CsSc3Ru2Sn (I4/mmm)
functional: r2SCAN
shear modulus: 21 GPa
Young's modulus: 51 GPa

ordered In0.5Ga0.5S (R3m)
functional: r²SCAN+rVV10
shear modulus: 19 GPa